According to DFT (LDA), Cd3Zr (P4/mmm) has an E_form of -0.1 eV per atom. At the DFT (r2SCAN) level, orthorhombic AuCuAl intermetallic (Ama2) shows a resistivity ρ at 300 K of 7 uOhm cm. According to optB86b-vdW, Pb3SnTe4 (R-3m) (remark: doubtful: it includes the strain energy of another functional's geometry) has an E_form of -0.4 eV per atom. According to G0W0+BSE, hexagonal Ba3BPO3 (P63/mmc) has an exciton binding energy (lowest direct state) of 0.532 eV and a n_BSE(589 nm) of 2.267. At the DFT-PBEsol level, Mg2Cd2SSe2Te (Amm2) (remark: doubtful) shows an orientationally averaged electronic relative permittivity εr,∞ of 6.140 and a zero-frequency electronic refractive index (directional average) of 2.478. At the DFT-PBEsol level, orthorhombic ordered Cd0.2Zn0.8Se0.2Te0.8 (Imm2) (remark: without LO-TO splitting) shows a maximum zone-center phonon frequency (no LO-TO splitting) of 214 cm⁻¹. At the SOGGA level, cubic aluminum orthoniobate (F-43m) shows an E_form of -2.7 eV per atom. According to r2SCAN+D4, monoclinic sodium metaantimonite (C2/c) has a calculated Eg^dir of 1.738 eV. According to DFT-PBEsol, monoclinic Ca6Se3Te2S (C2/m) has a direction-averaged hole mass mh (harmonic mean) of 0.376 m_e, a G_VRH of 31.58 GPa, a Hill-averaged Young's modulus of 77.79 GPa, a maximum zone-centre phonon frequency ω_max of the modelled cell of 249.3 cm⁻¹, an energy relative to the composition-weighted average of Ca2SeTe and Ca2SeS in their R-3m forms of 18.40 meV/atom and an isotropic Poisson ratio (VRH) of 0.232. According to DFT-PBEsol, Ta2In (I4/mmm) has a frequency of the lowest Γ-point optical mode (negative values denote imaginary frequencies) of 144.5 cm⁻¹. According to DFT-PBEsol, Sr2Cu2Al (Immm) has a frequency of the lowest Γ-point optical mode (negative values denote imaginary frequencies) of 95.76 cm⁻¹. According to DFT (r2SCAN), cubic LHO (Fd-3m) (at the lattice parameters of Lu2Hf2O7) has a mean distance to the closest neighbouring atom of 2.086 Å and a ⟨d⟩ from the La site to its 8 NNs of 2.447 Å. At the HISS level, tetragonal ordered PdIn0.5Al0.5 (P4/mmm) shows a D(E) averaged from about 0.2 eV below to about 0.2 eV above EF of 0.260 states/eV per atom. According to r2SCAN+D3(BJ), AuF2 (Cmce) (+2% uniaxial strain along [001]) (remark: doubtful) has a frequency of the lowest Γ-point optical mode (negative values denote imaginary frequencies) of -110.2 cm⁻¹. At the MACE-MPA-0 (machine-learned potential) level, hexagonal Mg6PdIn2 intermetallic (P-62m) shows an elastic stiffness coefficient c44 of 18.72 GPa, an isotropic Poisson ratio (VRH) of 0.296, a longitudinal wave velocity of the polycrystalline aggregate of 3.985 km/s, a vt (polycrystal) of 2.146 km/s and a Debye temperature ΘD from the average sound velocity of 256.0 K. At the DSH level, LaYTl2Te3S (Pm) shows a calculated band-gap energy of 1.7 eV. According to hybrid DFT (HSE06), rhombohedral ordered Ga0.5Al0.5As0.75P0.25 (R3m) (remark: doubtful: it includes the strain energy of another functional's geometry) has an E_form of -0.6 eV per atom. At the hybrid DFT (HSE06) level, rhombohedral InAl4N2As3 (R3m) shows a V/N of 18 Å^3/atom. At the vdW-DF2 level, wurtzite indium monoarsenide (P63mc) (+0.8% uniaxial deformation along [0001]) shows a ΔE vs. the undeformed cell of 0.422 meV/atom and an axial stress under uniaxial loading (tensile positive) of 0.573 GPa. According to HSE12+SOC, cubic barium magnesium nitride Ba3MgN (Pm-3m) has a V/N of 36 Å^3/atom. At the DFT (LDA) level, tetragonal barium platinum oxide Ba3PtO4 (I4/mmm) shows a frequency of the lowest Γ-point optical mode (negative values denote imaginary frequencies) of 22.74 cm⁻¹. At the hybrid DFT (HSE06) level, trigonal Be3Cd3Se2Te4 (P3m1) shows a calculated band-gap energy of 1.2 eV. According to DFT-PBEsol, rhombohedral Nb2Fe3Co intermetallic (R-3m) has a frequency of the lowest Γ-point optical mode (negative values denote imaginary frequencies) of 83.53 cm⁻¹. According to DFT-PBEsol, tetragonal SrPt2ZnIn intermetallic (I-4m2) has an elastic stiffness coefficient c33 of 158.8 GPa, an elastic stiffness coefficient c44 of 26.92 GPa, a ħω_p (directional average) of 5.559 eV, an in-plane Drude plasma frequency of 5.473 eV, an unscreened plasma frequency along c of 5.727 eV and a directionally averaged resistivity–mean free path product of 13.10 10⁻¹⁶ Ω m². According to r2SCAN-L, tetragonal MgV2Ga4 intermetallic (I4/mmm) has a V/N of 15 Å^3/atom. According to hybrid DFT (HSE06), CaGa2Te4 (P-42m) has a calculated band-gap energy of 1.3 eV. According to DFT (r2SCAN), CaIn2Te4 (I4/m) has a calculated band-gap energy of 1.4 eV. At the DFT (r2SCAN) level, monoclinic BeZn3Se2STe (Cm) shows a direction-averaged hole mass mh (harmonic mean) of 0.366 m_e. At the evGW@r2SCAN level, rutile germanium(IV) oxide (+1.6% uniaxial deformation along [001]) shows a calculated Eg^dir of 4.633 eV. In the lab, unstrained GeO2 (rutile, P42/mnm) shows a band gap of 4.68 eV. According to hybrid DFT (HSE06), tetragonal AgCu2SbTe4 (I-42m) ((110) plane strained biaxially by +0.75%) (remark: doubtful) has a calculated band-gap energy of 0.3 eV. At the DFT (r2SCAN) level, monoclinic ordered AlP0.5As0.5 (P21/m) shows a bulk modulus K of 75 GPa. At the DFT (r2SCAN) level, orthorhombic cesium thallium copper chloride CsTlCu2Cl4 (I222) shows an E_form of -1.2 eV per atom.